Simulation summary

WTi<sub>4</sub> (C2/m) / vdW-DF2 / electronic density of states near the Fermi level (within about 0.2 eV) 1.558 states/eV per atom
IrSb (P63/mmc), +2.4% uniaxial strain along [1-100] / r²SCAN / electronic density of states near the Fermi level (within about 0.2 eV) 0.456 states/eV per atom / mean Fermi velocity ⟨v<sub>F</sub>⟩ 7.778 10⁵ m/s / elastic strain energy 4.681 meV/atom / uniaxial normal stress (compression negative) 3.282 GPa
LaAgZn2Al (Imm2) / SCAN / electronic density of states near the Fermi level (within about 0.2 eV) 0.589 states/eV per atom
MgZrRu4 (F-43m), +1% biaxial strain in the (001) plane / OFR2 / electronic density of states near the Fermi level (within about 0.2 eV) 1.132 states/eV per atom / elastic strain energy 1.204 meV/atom / mean in-plane stress σ<sub>∥</sub> (positive = tensile) 1.345 GPa
Sc<sub>2</sub>SbTe (R-3m) / r²SCAN / electronic density of states near the Fermi level (within about 0.2 eV) 0.526 states/eV per atom / mean Fermi velocity ⟨v<sub>F</sub>⟩ 4.804 10⁵ m/s / ħω_p (directional average) 4.059 eV / basal-plane Drude plasma energy ħω_p 4.196 eV / c-axis Drude plasma frequency 3.771 eV / ρ × λ (directional average) 17.07 10⁻¹⁶ Ω m²
TaW4 (R-3m) / r²SCAN / electronic density of states near the Fermi level (within about 0.2 eV) 0.360 states/eV per atom
ZrRh<sub>2</sub>Zn (Fm-3m) / WC / electronic density of states near the Fermi level (within about 0.2 eV) 0.238 states/eV per atom / mean Fermi velocity ⟨v<sub>F</sub>⟩ 4.656 10⁵ m/s
Sc<sub>3</sub>WO (Pm-3m) / N12-SX / electronic density of states near the Fermi level (within about 0.2 eV) 0.528 states/eV per atom
Lu<sub>2</sub>Mn<sub>3</sub>NiGa<sub>4</sub> (C222) / v2-sregTM (remark: not the ground state) / electronic density of states near the Fermi level (within about 0.2 eV) 0.640 states/eV per atom / spin polarisation of the electronic states near the Fermi level -32.67 % / maximum atom-resolved spin moment 2.795 μB
Pt<sub>2</sub>CuIn (Cmmm) / r²SCAN / electronic density of states near the Fermi level (within about 0.2 eV) 0.282 states/eV per atom / mean Fermi velocity ⟨v<sub>F</sub>⟩ 8.461 10⁵ m/s / VRH shear modulus G 61.49 GPa / modulus of elasticity (Hill average) 166.1 GPa / ħω_p (directional average) 6.155 eV / ρ × λ (directional average) 11.76 10⁻¹⁶ Ω m²
TiTa<sub>4</sub>Mo (C2/m) / WC / electronic density of states near the Fermi level (within about 0.2 eV) 1.338 states/eV per atom
L12 MnNi<sub>3</sub>, uniaxially strained by +2% along [001], zero transverse strain / DFT-LDA / electronic density of states near the Fermi level (within about 0.2 eV) 1.311 states/eV per atom / mean Fermi velocity ⟨v<sub>F</sub>⟩ 2.150 10⁵ m/s / spin polarisation of the electronic states near the Fermi level 14.02 % / maximum atom-resolved spin moment 3.110 μB [experiment: unstrained MnNi3 (Pm-3m): ordered moment = 3.18 μB (for Mn, ordered alloy, average Mn moment)]